Calculations on Ga₄S₃Se (Cm) with SevenNet-0+D3(BJ) (machine-learned potential) yield a lowest optical phonon frequency at Γ (imaginary shown as negative) of 47.86 cm^-1. With MACE-MPA-0 (machine-learned potential), we obtain for Ge3SSeTe (P3m1) a lowest optical phonon frequency at Γ (imaginary shown as negative) of 53.62 cm^-1. Calculations on Hg4ZnS5 (R3m) with MACE-MPA-0 (machine-learned potential) yield a lowest optical phonon frequency at Γ (imaginary shown as negative) of 20.66 cm^-1. With PET-OMat-S (machine-learned potential), we obtain for GeNi₂Si (Pmc2₁) a lowest optical phonon frequency at Γ (imaginary shown as negative) of 121.3 cm^-1.